Calculated properties

crystal  space group  system  method  remark  result
hydroxylated α-Al2O3(0001), with 15.3 bridging OH per nm²  -  O atom (in C3H7AlO; bonded to C and Al) of the adsorbed product of the step O-H* + O-AlMe(OiPr)* → (O)2Al(OiPr)* + CH4 (earlier: AlMe2(OiPr) monomer binds at O-H and loses Me as CH4), coverage 0.73 per nm²  PBEsol ΔSCF on r²SCAN+rVV10 geometries  not checked against measurements; the product may have lower forms  O 1s core-electron binding energy shift (ΔCEBE) from O bonded to both C and Al in an isolated (CH3)2AlOCH(CH3)2 molecule -1.43 eV
a-InGaZnO4 (cooling rate 270 K/ps)  -  O atom (neighbours Ga at 1.78 Å (which has 4 O), Zn at 1.93 Å (5 O), In at 2.16 Å (5 O); 2.53 Å from the defect) at interstitial H (charge -1; as H on metal; nearest metals Zn at 1.7 Å, In at 1.8 Å, Ga at 3.0 Å, Zn at 3.0 Å and Ga at 3.5 Å)  HSE06 ΔSCF on r²SCAN geometries  not checked against measurements; a learned potential made the glass; usually not the lowest form at this charge; without the cell's charged background, about 0.2 eV higher per unit of positive charge  O 1s core-level shift (CLS) from the mean O binding energy in the pristine film -0.27 eV
α-cristobalite SiO2(101) with 2.4 OSiMe3 and 2.4 OH per nm²  -  O atom (in a molecule with no bond to the surface; bonded to H and C; donating an H bond to O) of intact adsorbed acetylacetone (enol), coverage 0.61 per nm²  HSE06 ΔSCF on r²SCAN+rVV10 geometries  not checked against measurements; one of several forms of this termination; at best metastable, as a reacted form is lower  core-level O 1s binding-energy shift (relative to O bonded to H and C in gaseous Hacac) -0.20 eV
alpha-quartz GeO2  P3121  vacancy of Ge next to interstitial H, charge -1, atom: O with 1 H at 1.02 Å and 1 Ge at 1.72 Å, 1.0 Å from the defect  r²SCAN ΔSCF  such values missed their lab check  E_B(O 1s) − E_B(O 1s, perfect crystal) -1.39 eV; O 1s BE shift due to initial-state effects, relative to the perfect lattice -1.69 eV; final-state contribution to the O 1s core-level shift relative to the perfect crystal 0.30 eV
SiO2 on a 4H-SiC(1-100) substrate  -  O atom (bonded to 1 H at 1.04 Å, 1 C at 1.53 Å and 1 Si at 1.79 Å; bonded to the added H; 0.3 Å into the amorphous SiO2 from the interface) at interstitial H (charge +1; 0.5 Å into the amorphous SiO2 from the interface) in a stack  r²SCAN ΔSCF on HSE06 geometries  atoms' shifts narrowly missed their lab check; one small model of the interface  O 1s core-level shift relative to the same atom in the defect-free structure 2.96 eV
bare, unpassivated (110) RuAl  -  O atom (in C10H9Co2O4; bonded to C, and to Ru of the surface) of reacted dicobalt hexacarbonyl tert-butylacetylene (split into C10H9Co2O4 (on Al and Ru), 2 × CO (on Ru) and H (on Ru)), at a coverage of 1.00/nm²  r²SCAN ΔSCF on r²SCAN+rVV10 geometries  not checked against measurements; other products may be lower  core-level O 1s binding-energy shift (relative to O bonded to C in gaseous CCTBA, after adding the adsorbate-free surface's work function) -3.94 eV; initial-state part of the O 1s shift (relative to O bonded to C in gaseous CCTBA, after adding the adsorbate-free surface's work function) -0.96 eV; final-state (screening) part of the O 1s shift (relative to O bonded to C in gaseous CCTBA, after adding the adsorbate-free surface's work function) -2.98 eV
amorphous oxide with a metal composition of In:Ga:Zn = 4:1:1  -  O atom (neighbours Ga at 1.90 Å (which has 4 O), In at 2.15 Å (5 O), In at 2.26 Å (5 O), In at 2.30 Å (6 O); 3.95 Å from the defect) at an O vacancy holding one H (charge +1; as H on metal; the missing O was bonded to 2 In, 1 Ga and 1 Zn; nearest metals In at 2.1 Å, Ga at 2.1 Å, In at 2.2 Å, Zn at 2.4 Å and Zn at 3.4 Å)  r²SCAN ΔSCF  not checked against measurements; a learned potential made the glass; without the cell's charged background, about 0.2 eV higher per unit of positive charge  O 1s core-level shift (CLS) from the mean O binding energy in the pristine film 0.67 eV
amorphous indium zinc oxide with an atomic In:Zn ratio of 1:2  -  O atom (neighbours Zn at 1.95 Å (which has 4 O), In at 2.02 Å (5 O), In at 2.04 Å (4 O); 2.39 Å from the defect) at an O vacancy (charge +2; the missing O was bonded to 3 In and 1 Zn; nearest metals In at 2.3 Å, Zn at 2.5 Å, In at 2.7 Å, In at 3.2 Å and In at 3.3 Å)  HSE06 ΔSCF on r²SCAN geometries  not checked against measurements; a learned potential made the glass; without the cell's charged background, about 0.2 eV higher per unit of positive charge  O 1s core-level shift (CLS) from the mean O binding energy in the pristine film 0.28 eV
amorphous In-Zn oxide (In:Zn = 1:3)  -  O atom (neighbours Zn at 1.91 Å (which has 5 O), Zn at 1.99 Å (4 O), Zn at 2.05 Å (4 O), In at 2.11 Å (5 O)), defect-free, quenched sample 4  r²SCAN ΔSCF  not checked against measurements; a learned potential made the glass  O 1s core-level shift (CLS) from the mean O binding energy in the pristine film -0.10 eV
cuprite (Cu2O)  -  complex of an oxygen vacancy and the hydrogen interstitial (V_O–H_i), charge -1, atom: O with 4 Cu at 1.82 to 1.89 Å, 2.5 Å from the defect  HSE06 ΔSCF on r²SCAN geometries  such values missed their lab check; less sure, as charge may have moved towards the hole  E_B(O 1s) − E_B(O 1s, perfect crystal) -1.02 eV
Al-incorporated HfO2/SiO2 on Si(001)  -  O atom (bonded to 1 Si at 1.63 Å, 1 Al at 1.82 Å and 1 Hf at 2.23 Å; 0.2 Å into the amorphous HfO2 from the SiO2/HfO2 interface nearest the channel's lower face) in a stack  r²SCAN ΔSCF on HSE06 geometries  atoms' shifts narrowly missed their lab check; one small model of the interface; includes this model's interface dipole  O 1s core-level shift (CLS) from the average BE inside the amorphous SiO2 covering the channel's upper face 0.47 eV
amorphous oxide with a metal composition of In:Ga:Zn = 1:1:4  -  O atom (neighbours Zn at 2.01 Å (which has 4 O), Zn at 2.03 Å (4 O), In at 2.14 Å (5 O), In at 2.22 Å (5 O)), no defects, quench #1  HSE06 ΔSCF on r²SCAN geometries  not checked against measurements; a learned potential made the glass  O 1s core-level shift (CLS) from the mean O binding energy in the pristine film 0.31 eV